rev-vdW-DF2//r2SCAN+rVV10 predicts that an inhibitor layer of butylphosphonic acid (bound by BuPO3H2 → PC4H10O3* + ½ H2) on bare Mo(110) (1.54 nm² cell) (remark: r2SCAN+rVV10 missed its lab check on layers' densities and losses; its electronic state is in doubt) has a saturation density of molecules, until sites are exhausted or further molecules bind over 2.0 eV more weakly than the first of 5.2 molecules per nm².